Computed values

optB86b-vdW run on TaNiAl2 in No. 119, -4.5% uniaxial strain along [001] finished: D(E) averaged from about 0.2 eV below to about 0.2 eV above E_F = 0.747 states/eV per atom, average Fermi velocity = 3.113 10⁵ m/s, energy relative to the unstrained structure = 11.90 meV atom⁻¹, σ (uniaxial, tension positive) = -5.457 GPa
GGA-PBEsol run on PtPdCo2Ge4 in No. 6 finished: D(E) averaged from about 0.2 eV below to about 0.2 eV above E_F = 0.331 states/eV per atom
GGA-PBE run on Sr2RuTiO6 in P4/mmm finished: D(E) averaged from about 0.2 eV below to about 0.2 eV above E_F = 0.351 states/eV per atom, degree of spin polarisation around E_F = 21.77 %
BLYP run on Re3B in No. 63, -1% uniaxial strain along [100] finished: D(E) averaged from about 0.2 eV below to about 0.2 eV above E_F = 0.538 states/eV per atom
revPBE run on rock salt titanium nitride in No. 225, +3% biaxial strain in the (001) plane finished: D(E) averaged from about 0.2 eV below to about 0.2 eV above E_F = 0.458 states/eV per atom, average Fermi velocity = 6.611 10⁵ m/s
GGA-PBE run on HfRuTiN3 in No. 44 finished: D(E) averaged from about 0.2 eV below to about 0.2 eV above E_F = 0.379 states/eV per atom
vdW-DF-cx run on rock salt lanthanum arsenide, +3% biaxial strain in the (001) plane (remark: doubtful) finished: D(E) averaged from about 0.2 eV below to about 0.2 eV above E_F = 0.101 states/eV per atom
r²SCAN run on MgHg2N2 in No. 164 finished: D(E) averaged from about 0.2 eV below to about 0.2 eV above E_F = 0.369 states/eV per atom
GGA-PBE run on LaIn2Bi2As in No. 187, at 1 GPa (remark: doubtful) finished: D(E) averaged from about 0.2 eV below to about 0.2 eV above E_F = 0.133 states/eV per atom
WC run on YNi5 in No. 191, +3% biaxial strain in the (0001) plane finished: D(E) averaged from about 0.2 eV below to about 0.2 eV above E_F = 1.139 states/eV per atom, degree of spin polarisation around E_F = -17.02 %, max. atomic spin moment m_s = 0.304 μ_B
RPBE run on ordered Zr0.4Ti0.6N in No. 139, +1.5% biaxial strain in the (001) plane, other dimensions held finished: D(E) averaged from about 0.2 eV below to about 0.2 eV above E_F = 0.475 states/eV per atom, energy relative to the unstrained structure = 8.722 meV atom⁻¹, ⟨σ_∥⟩ (tension positive) = 8.436 GPa
SCAN run on ScAuGe in No. 186, +1% biaxial strain in the (11-20) plane (remark: doubtful: the average over energy may be far from the value at the Fermi level itself, and can even change the other way) finished: D(E) averaged from about 0.2 eV below to about 0.2 eV above E_F = 0.350 states/eV per atom
GGA-PBEsol run on α-tungsten monoboride in No. 141, -3% uniaxial strain along [110] (remark: doubtful: the average over energy may be far from the value at the Fermi level itself, and can even change the other way) finished: D(E) averaged from about 0.2 eV below to about 0.2 eV above E_F = 0.298 states/eV per atom
LAK run on CoPdNi in No. 107 finished: D(E) averaged from about 0.2 eV below to about 0.2 eV above E_F = 0.873 states/eV per atom, average Fermi velocity = 3.443 10⁵ m/s, degree of spin polarisation around E_F = -71.42 %, max. atomic spin moment m_s = 2.185 μ_B
GGA-PBE run on PtGe3Se3Te in No. 123 finished: D(E) averaged from about 0.2 eV below to about 0.2 eV above E_F = 0.297 states/eV per atom
GGA-PBEsol run on GaSbP6 in No. 160 finished: D(E) averaged from about 0.2 eV below to about 0.2 eV above E_F = 0.200 states/eV per atom